First-principles data

Within r2SCAN+rVV10, H2O adsorbed on a full inhibitor layer of trimethoxy(propyl)silane (bound by Si(nPr)(OMe)3 → SiC6H15O3* + ½ H2; 1.8 per nm²) on bare (111) face of platinum (1.67 nm² cell) is found to have an adsorption-induced dipole moment per cell, positive if its positive end points away from the surface of -0.13 e Å, an adsorption-induced work function change of 0.14 eV, a ΔZPE for adsorption of 0.08 eV and an entropy of adsorption in the harmonic approximation at 250 °C and 1 bar of -137 J/(mol K).
Within r2SCAN+rVV10, MoF6 adsorbed on bare (111) face of iridium (1.02 nm² cell) (remark: the adsorbed molecule has a nearly broken bond) is found to have an adsorption-induced dipole moment per cell, positive if its positive end points away from the surface of -0.54 e Å, an adsorption-induced work function change of 0.96 eV, a ΔZPE for adsorption of 0.00 eV and an entropy of adsorption in the harmonic approximation at 250 °C and 1 bar of -173 J/(mol K).
MoO2Cl2 adsorbed on Ge(100)-(2×1), with one H on each dimer atom (1.28 nm² cell) was studied in r2SCAN+rVV10, where its adsorption-induced dipole moment per cell, positive if its positive end points away from the surface equals -0.07 e Å, its ΔZPE for adsorption equals 0.01 eV and its entropy of adsorption in the harmonic approximation at 250 °C and 1 bar equals -162 J/(mol K).
Within r2SCAN+rVV10, bis(cyclopentadienyl)nickel adsorbed on bare (111) face of copper (0.88 nm² cell) is found to have an adsorption-induced dipole moment per cell, positive if its positive end points away from the surface of 0.62 e Å, an adsorption-induced work function change of -1.27 eV and a ΔZPE for adsorption of 0.00 eV.
Within r2SCAN+rVV10, tricarbonyl(2,3-dimethylbutadiene)ruthenium adsorbed on hydroxylated rutile-type SnO2(110) with 4.7 μ1-OH and 4.7 μ2-OH per nm² (1.29 nm² cell) (remark: sensitive to the slab's thickness) is found to have an adsorption-induced dipole moment per cell, positive if its positive end points away from the surface of -0.30 e Å, a ΔZPE for adsorption of 0.01 eV and an entropy of adsorption in the harmonic approximation at 250 °C and 1 bar of -186 J/(mol K).
Within r2SCAN+rVV10, bis(hexafluoroacetylacetonato)copper adsorbed on amorphous SiO2 with 4.1 OH per nm² (2.90 nm² cell) (remark: one patch of a glass that a learned potential made; the slab has a lower form) is found to have an adsorption-induced dipole moment per cell, positive if its positive end points away from the surface of -0.04 e Å, a ΔZPE for adsorption of 0.01 eV and an entropy of adsorption in the harmonic approximation at 250 °C and 1 bar of -208 J/(mol K).
H2 adsorbed on a full inhibitor layer of hexafluoroacetylacetone (enol) (bound by Hhfac → C5HO2F6* + ½ H2; 2.8 per nm²) on bare TiN(100) (1.78 nm² cell) was studied in r2SCAN+rVV10, where its adsorption-induced dipole moment per cell, positive if its positive end points away from the surface equals -0.01 e Å, its adsorption-induced work function change equals 0.00 eV, its ΔZPE for adsorption equals 0.14 eV and its entropy of adsorption in the harmonic approximation at 250 °C and 1 bar equals -105 J/(mol K).
MoCl5 adsorbed on Mo(110)-(2×1)-O (0.5 ML, threefold hollow sites) (1.12 nm² cell) was studied in r2SCAN+rVV10 (remark: includes a rearrangement of the surface; the adsorbed molecule has a nearly broken bond), where its adsorption-induced dipole moment per cell, positive if its positive end points away from the surface equals -0.30 e Å, its adsorption-induced work function change equals 0.48 eV, its ΔZPE for adsorption equals 0.02 eV and its entropy of adsorption in the harmonic approximation at 250 °C and 1 bar equals -187 J/(mol K).
H2 adsorbed on a full inhibitor layer of methanethiol (bound by MeSH → CH3S* + ½ H2; 8.1 per nm²) on bare (110) face of tungsten (1.48 nm² cell) was studied in r2SCAN+rVV10, where its adsorption-induced dipole moment per cell, positive if its positive end points away from the surface equals 0.01 e Å, its adsorption-induced work function change equals -0.01 eV, its ΔZPE for adsorption equals 0.05 eV and its entropy of adsorption in the harmonic approximation at 250 °C and 1 bar equals -75 J/(mol K).
(2,4-dimethylpentadienyl)(ethylcyclopentadienyl)ruthenium adsorbed on W native oxide, modeled as a-WO3 with 4.1 OH/nm² (1.46 nm² cell) was studied in r2SCAN+rVV10 (remark: one patch of a glass that a learned potential made), where its adsorption-induced dipole moment per cell, positive if its positive end points away from the surface equals 0.65 e Å, its ΔZPE for adsorption equals 0.06 eV and its entropy of adsorption in the harmonic approximation at 250 °C and 1 bar equals -201 J/(mol K).
Within r2SCAN+rVV10, H2O adsorbed on a full inhibitor layer of HCOOH (bound by HCOOH + OH* → CHO2* + H2O; 6.7 per nm²) on amorphous HfO2 film surface with an areal OH density of 6.7/nm² (1.19 nm² cell) (remark: one patch of a glass that a learned potential made) is found to have an adsorption-induced dipole moment per cell, positive if its positive end points away from the surface of 0.27 e Å, a ΔZPE for adsorption of 0.13 eV and an entropy of adsorption in the harmonic approximation at 250 °C and 1 bar of -154 J/(mol K).
Bis(ethylbenzene)molybdenum adsorbed on pristine cubic TaN(100), distorted (1.54 nm² cell) was studied in r2SCAN+rVV10 (remark: a structure isn't fully relaxed; the adsorbed molecule has a nearly broken bond; the ideal slab's distortion is peculiar to this cell), where its adsorption-induced dipole moment per cell, positive if its positive end points away from the surface equals 0.18 e Å, its adsorption-induced work function change equals -0.25 eV, its ΔZPE for adsorption equals -0.05 eV and its entropy of adsorption in the harmonic approximation at 250 °C and 1 bar equals -215 J/(mol K).
Within r2SCAN+rVV10, RuO4 adsorbed on (3 OH + 1 H2O) per 4 top Ga atoms on GaN(0001) (1.05 nm² cell) (remark: the polar slab has an unscreened field; the slab has a lower form) is found to have an adsorption-induced dipole moment per cell, positive if its positive end points away from the surface of -0.07 e Å, a ΔZPE for adsorption of 0.02 eV and an entropy of adsorption in the harmonic approximation at 250 °C and 1 bar of -142 J/(mol K).
H2 adsorbed on Cu2O(100) with 5.6 bridging OH per nm² (a model of copper's native oxide), carrying the product of O-H* + WCl5 → O-WCl4* + HCl (1.43 nm² cell) was studied in r2SCAN+rVV10, where its adsorption-induced dipole moment per cell, positive if its positive end points away from the surface equals 0.10 e Å, its ΔZPE for adsorption equals 0.11 eV and its entropy of adsorption in the harmonic approximation at 250 °C and 1 bar equals -101 J/(mol K).
Ge2H6 adsorbed on Si(110) at 1 ML H coverage (one H on every top-layer Si) (1.25 nm² cell) was studied in r2SCAN+rVV10, where its adsorption-induced dipole moment per cell, positive if its positive end points away from the surface equals 0.00 e Å, its ΔZPE for adsorption equals 0.01 eV and its entropy of adsorption in the harmonic approximation at 250 °C and 1 bar equals -139 J/(mol K).
H2O adsorbed on a full inhibitor layer of octylphosphonic acid (bound by OctPO3H2 → PC8H18O3* + ½ H2; 5.7 per nm²) on bare (0001) face of ruthenium (1.57 nm² cell) was studied in r2SCAN+rVV10 (remark: includes a rearrangement of the surface), where its adsorption-induced dipole moment per cell, positive if its positive end points away from the surface equals -0.13 e Å, its adsorption-induced work function change equals 0.15 eV, its ΔZPE for adsorption equals 0.12 eV and its entropy of adsorption in the harmonic approximation at 250 °C and 1 bar equals -162 J/(mol K).